{"formula": "dissociation of adsorbed RuI₃ into adsorbed RuI₂ and I on Ru(0001)", "xc": "harmonic transition-state theory on rev-vdW-DF2", "remark": "this method missed its lab check on barriers", "log10 kf(200 °C) in s⁻¹": 10.9, "log10 kf(300 °C) in s⁻¹": 11.1, "log10 kf(400 °C) in s⁻¹": 11.3, "300 °C reverse rate constant per site at unit coverages, log10(k/s⁻¹)": 8.8}
{"formula": "conversion of surface-bound N(CH₃)₂ and N₂H₄ into surface-bound HN(CH₃)₂ and NH₂NH on Mo(321)", "xc": "harmonic transition-state theory on RPBE//rev-vdW-DF2", "remark": "a much lower path may exist", "log10 k_fwd (s⁻¹ per site, unit coverages) at 200 °C": -1.1, "log10 k_fwd (s⁻¹ per site, unit coverages) at 300 °C": 1.3, "log10 k_fwd (s⁻¹ per site, unit coverages) at 400 °C": 2.9, "300 °C reverse rate constant per site at unit coverages, log10(k/s⁻¹)": 2.1}